Simulation summary

With r²SCAN, we obtain for gallium orthovanadate [I-4] a largest component of the Pockels tensor of 1.87 pm/V, a maximum electro-optic figure of merit n³r of 8.68 pm/V and a max. EO figure of merit n³r/εr (εr parallel to the field) of 1.58 pm/V.

With r²SCAN, we obtain for LaMgAg [P-62m] a plasma energy ħω_p of 3.1 eV, a root-mean-square Fermi velocity of 0.31 ×10⁶ m/s, a total density of states at EF (spin up + spin down) of 1.05 per eV per atom, an electron-phonon coupling parameter λep of 0.67, a λtr of 0.67 and a phonon energy at 50% of the integrated transport EPC strength λtr of 8.3 meV.

With r²SCAN, we obtain for lithium copper pyrophosphate [C2/c] a vibrational contribution to the free energy at 50 K of 93 meV/atom, a vibrational contribution to the free energy at 100 K of 92 meV/atom, a vibrational contribution to the free energy at 200 K of 84 meV/atom, a vibrational contribution to the free energy at 298 K of 71 meV/atom, a vibrational contribution to the free energy at 600 K of 0.0 meV/atom and a vibrational contribution to the free energy at 1000 K of -146 meV/atom.

With r²SCAN, we obtain for arsenopyrite-type FeAsSe (for T = 300 K) a κ_lat (a axis) of 25 W m⁻¹ K⁻¹, a κph ∥ b of 25 W m⁻¹ K⁻¹ and a c-axis lattice thermal conductivity of 26 W m⁻¹ K⁻¹.